[hybrid DFT (HSE06)] SiO2/Si(001) interface with a Si dangling bond backed by two Si and one O (model 3), 0.7 Å into the Si from interface 2, total charge -1, reaction: Si-H → bare Si + H in a nearby bond (remark: one path at one site in one model; more than one step, with one saddle converged; this method missed its lab check): energy of the transition state relative to the neutral passivated site alone and an electron at the conduction edge of Si = 3.17 eV